{"formula": "trigonal Ge2Si", "sg": "P3m1, trigonal", "case": "(11-20)-oriented surface, H-passivated thin film, t = 7.9 Å", "xc": "r2SCAN", "calculated E_gap [eV]": 1.48}
{"formula": "Ag2CuSn", "sg": "Pmmn", "xc": "PBE", "remark": "without LO-TO splitting", "maximum zone-center phonon frequency (no LO-TO splitting) [cm^-1]": 158}
{"formula": "hexagonal WC", "case": "point defect B_C, -3% (0001) epitaxial strain, dopant fraction 1/18", "xc": "PBE", "substitution energy [eV]": 0.90}
{"formula": "triclinic PdPtGe", "sg": "P1, triclinic", "case": "point defect V_Pt[0] (site 2 of 3), periodic cell with 27 atoms", "xc": "r2SCAN", "average nearest-neighbor outward relaxation at the defect site [angstrom]": -0.077, "maximum host-atom displacement Δr_max [angstrom]": 0.298}
{"formula": "SnSSe", "sg": "P3m1", "case": "neutral Se vacancy (site 1 of 2), 24-atom cell", "xc": "r2SCAN+rVV10", "total spin magnetic moment of the cell [μB]": 0.001, "highest spin moment of any atom [μB]": 0.000}
{"formula": "tetragonal Y3InP3N", "sg": "P4/mmm, tetragonal", "xc": "r2SCAN", "DOS near EF (about ±0.4 eV) [states/eV per atom]": 0.181}
{"formula": "Ge3H", "case": "2D sheet, bromine replacing the outermost hydrogen", "xc": "PBE+D2", "calculated min. direct gap [eV]": 0.251}
{"formula": "Cd2Zn3S3Te2", "sg": "R3m", "xc": "SevenNet-l3i5 (machine-learned potential)", "remark": "without LO-TO splitting", "maximum zone-center phonon frequency (no LO-TO splitting) [cm^-1]": 305}
{"formula": "monoclinic ordered Ge4.5Si12.5P", "sg": "Cm, monoclinic", "case": "short dopant–dopant distance", "xc": "GFN1-xTB (tight binding)", "defect pairing energy (negative when pairing is favourable) [eV]": -0.561}
{"formula": "trigonal Ge6SiC", "sg": "P3m1, trigonal", "case": "point defect Ga_Ge (site 3 of 6), 1 in every 24 substituted", "xc": "MACE-MPA-0 (machine-learned potential)", "substitution energy [eV]": 0.07}
{"formula": "Si2CGe", "sg": "R3m", "case": "(11-20) surface, 6.7 Å film", "xc": "r2SCAN", "remark": "doubtful: it includes the strain energy of another functional's geometry", "surface energy per unit area [J m⁻²]": 0.71}
{"formula": "monoclinic Pt3Au2Cu", "sg": "C2/m, monoclinic", "case": "(100)-oriented surface, 12.7 Å thick film", "xc": "PBEsol", "mean nearest-neighbour distance [angstrom]": 2.659, "film thickness (nucleus to nucleus) [angstrom]": 11.37, "min. internuclear distance [angstrom]": 2.608}